{"formula": "HfPd7Au4", "sg": "P-1", "xc": "r²SCAN", "mean atoms-in-molecules (AIM) basin volume for Hf [Å³]": 12.3, "mean atoms-in-molecules (AIM) basin volume for Pd [Å³]": 15.8, "mean atoms-in-molecules (AIM) basin volume for Au [Å³]": 17.6}
{"formula": "Tl2BaCr2O8", "sg": "R-3m", "xc": "r²SCAN", "mean atoms-in-molecules (AIM) basin volume for Tl [Å³]": 25.2, "mean atoms-in-molecules (AIM) basin volume for Ba [Å³]": 24.0, "mean atoms-in-molecules (AIM) basin volume for Cr [Å³]": 7.1, "mean atoms-in-molecules (AIM) basin volume for O [Å³]": 15.5}
{"formula": "Na3Tl3PdO8", "sg": "R-3m", "xc": "r²SCAN", "mean atoms-in-molecules (AIM) basin volume for Na [Å³]": 8.2, "mean atoms-in-molecules (AIM) basin volume for Tl [Å³]": 16.6, "mean atoms-in-molecules (AIM) basin volume for Pd [Å³]": 11.0, "mean atoms-in-molecules (AIM) basin volume for O [Å³]": 14.8}
{"formula": "NaErP2S6", "sg": "P-1", "xc": "r²SCAN", "mean atoms-in-molecules (AIM) basin volume for Na [Å³]": 10.2, "mean atoms-in-molecules (AIM) basin volume for Er [Å³]": 15.1, "mean atoms-in-molecules (AIM) basin volume for P [Å³]": 10.6, "mean atoms-in-molecules (AIM) basin volume for S [Å³]": 29.6}
{"formula": "Cs2LiPbBr5", "sg": "Cmc21", "xc": "r2SCAN+rVV10", "mean atoms-in-molecules (AIM) basin volume for Cs [Å³]": 38.4, "mean atoms-in-molecules (AIM) basin volume for Li [Å³]": 4.2, "mean atoms-in-molecules (AIM) basin volume for Pb [Å³]": 25.6, "mean atoms-in-molecules (AIM) basin volume for Br [Å³]": 44.0}
{"formula": "VWMo4", "sg": "Cmmm", "xc": "r²SCAN", "mean atoms-in-molecules (AIM) basin volume for V [Å³]": 10.6, "mean atoms-in-molecules (AIM) basin volume for W [Å³]": 17.3, "mean atoms-in-molecules (AIM) basin volume for Mo [Å³]": 16.0}
{"formula": "AlRhO2", "sg": "P63/mmc", "xc": "r²SCAN", "mean atoms-in-molecules (AIM) basin volume for Al [Å³]": 3.0, "mean atoms-in-molecules (AIM) basin volume for Rh [Å³]": 15.4, "mean atoms-in-molecules (AIM) basin volume for O [Å³]": 10.9}
{"formula": "CrMnIrSi", "sg": "F-43m", "xc": "r²SCAN", "mean atoms-in-molecules (AIM) basin volume for Cr [Å³]": 10.4, "mean atoms-in-molecules (AIM) basin volume for Mn [Å³]": 9.7, "mean atoms-in-molecules (AIM) basin volume for Ir [Å³]": 19.4, "mean atoms-in-molecules (AIM) basin volume for Si [Å³]": 11.6}